DFT results

r²SCAN ΔSCF on r²SCAN+rVV10 geometries predicts that a surface Hf atom (bonded to 6 O, and to F of the adsorbate; 1.1 Å below the adsorbate-free surface's top heavy atom) beside reacted BF3 (split into BF2 (on Hf and O) and F (on Hf)) on clean monoclinic HfO2(001) surface (coverage 0.95 per nm²) (remark: its lab check passed, but had no case like this; the surface is metastable, as it has a lower form; its calibration, in a metal, may not carry over; other products may be lower; less sure for a transition metal in a compound) has an E_B(Hf 4f7/2) (adsorbate-free surface E_vac = 0, calibrated to one experimental line) of 22.14 eV.

HSE06 on r²SCAN geometries gives cubic SiC (3C, F-43m) with 6.25% of the carbon atoms replaced by titanium (3.0×10²¹ cm⁻³) (periodic array of neutral dopants, at the undoped r2SCAN lattice, site symmetry 3m, no spin-orbit coupling) (remark: not checked against measurements; the valence band edge is ill-defined) a first moment of the second-lowest Ti d-derived conduction-band level, measured from the VBM of 4.47 eV, a minimum energy of the second-lowest Ti d band within the conduction band, measured from the valence-band edge of 4.05 eV, an upper band edge of the 2nd-lowest Ti d level in the CB above the VB edge of 4.97 eV, a fractional occupation of the second-lowest Ti d level in the CB of 0.0 % and a second-lowest Ti d conduction-band level weight on Ti of 42 %.

LAK on r²SCAN geometries predicts that cubic SiC (3C, F-43m) with 3.12% of the carbon atoms replaced by titanium (1.5×10²¹ cm⁻³) (periodic array of neutral dopants, at the undoped r2SCAN lattice, site symmetry 3m, no spin-orbit coupling) (remark: not checked against measurements) has a center of gravity of the titanium d level in the conduction band referenced to the valence band maximum of 3.56 eV, an offset from the valence band maximum to the low-energy edge of the titanium d resonance in the conduction band of 2.84 eV, an E_top − E_VBM for the Ti d level in the conduction band of 5.19 eV, a proportion of states occupied in the conduction-band Ti d level of 0.0 % and a Ti character of the Ti d level in the conduction band of 42 %.

HISS predicts that the Al_Zn-O_i associate in indium gallium zinc oxide (InGaZnO4) (P2/m, no. 10) (with its cations ordered, net spin 0 μB at charge +1 and 1 μB at charge 0, in a metastable form at charge +1) (remark: a lower electronic state was found; one charge is never the lowest (negative U); from an extrapolated curve; such barriers missed their lab check, and real ones can be far lower) has a classical electron capture barrier at charge +1 from the configuration coordinate diagram of 0.52 eV, a Marcus-theory energy barrier to electron capture, initial charge +1 of 0.36 eV and a non-radiative hole-capture barrier by Marcus theory, starting from charge state 0 of 0.07 eV.

r2SCAN predicts that a Ga atom (bonded to 6 O; 3.78 Å from the defect) at interstitial H (charge -1; as H on metal; nearest metals Zn at 1.6 Å, Zn at 1.8 Å, Zn at 2.9 Å, In at 3.3 Å and Ga at 3.5 Å) in amorphous InGaZnO_x (In/Ga/Zn molar ratio 1/2/1) (remark: such values missed their lab check; a learned potential made the glass; usually not the lowest form at this charge; includes a lasting rearrangement of the glass) has a gallium-71 quadrupolar coupling C_Q of -8.9 MHz and an EFG asymmetry parameter η of 0.63.

r²SCAN ΔSCF predicts that Rh_Si in 4H-carborundum (P6_3mc, no. 186) (4H polytype, charge +1, on the Si site with 4 C at 1.89 to 1.90 Å, atom: C with 3 Si at 1.90 Å and 1 Rh at 1.97 Å, 2.0 Å from the defect) (remark: such values missed their lab check) has a C 1s core-level shift relative to the same site in the perfect crystal of 0.91 eV, a C 1s XPS chemical shift vs. the mean of all carbon sites in the defect-free crystal of 0.93 eV, an initial-state component of the carbon 1s XPS chemical shift, referenced to the same crystallographic site in the defect-free host of 1.35 eV and a screening contribution to the C 1s binding-energy shift with respect to the corresponding site in the pristine crystal of -0.44 eV.

LC-ωPBE-D3(BJ)/SMD//B3LYP-D4 predicts that Si-Si bond breaking in Si(OH)F-Si by HF/H3O⁺ in water, edge site, ten-atom Si cage with H termination, (100)-face cluster model (3 further explicit waters, etchant at 1 mol/L, its parts already together, an alternative to the lowest path found, associative path) (remark: this method missed its lab check) has a ΔG‡(25 °C, largest rise from reactants or any earlier minimum) of 112.3 kJ mol⁻¹.

DD-PBE0 on HSE06 geometries predicts that the Al_Hf-C_O associate in ordered Hf0.5Zr0.5O2 (Pc, no. 7) (polar orthorhombic phase, Hf and Zr in alternate (001) planes, charge 0, spin 1/2, on the O site with 2 Hf and 1 Zr at a mean 2.11 Å, about C1 symmetry, nucleus: C with 1 O at 1.47 Å, 1 Al at 1.93 Å and 1 Zr at 2.31 Å, part of the defect and with the most spin) has an A_iso(¹³C) of 78.7 MHz, a dipolar part of the ¹³C hyperfine interaction, (A∥ − A_iso)/2 of 67.1 MHz and a Voronoi spin population of the atom of 0.746 electrons.